Computed values

Compound	Case	Theory	Remark	Result
amorphous SiO2 film surface with an areal OH density of 4.1/nm²	reaction O-H* + Hf(NMe2)4 → O-Hf(NMe2)3* + HNMe2 (Hf(NMe2)4 = tetrakis(dimethylamido)hafnium) at a full inhibitor layer of (3-aminopropyl)triethoxysilane (bound by APTES + H* → SiC7H18NO2* + C2H6O; 1.4 per nm²), less one molecule per cell,, 1.45 nm² periodic slab model	r²SCAN+rVV10	not checked against measurements; from a constrained structure, not a true saddle; one patch of a glass that a learned potential made; the slab has a lower form	saddle-point energy relative to the isolated reactants -1.18 eV
amorphous Al2O3 film surface with an areal OH density of 7.2/nm²	reaction [C6H6N]* + Ru(tmm)(CO)3 → [C6H6N]Ru(tmm)(CO)2* + CO (Ru(tmm)(CO)3 = tricarbonyl(trimethylenemethane)ruthenium) at a full inhibitor layer of aniline (bound by aniline + OH* → C6H6N* + H2O; 4.5 per nm²), 1.11 nm² periodic slab model	rev-vdW-DF2//r²SCAN+rVV10	not checked against measurements; from a constrained structure, not a true saddle; one patch of a glass that a learned potential made; the slab has a lower form	saddle-point energy relative to the isolated reactants 6.84 eV; surface reaction barrier starting from the adsorbed state 7.25 eV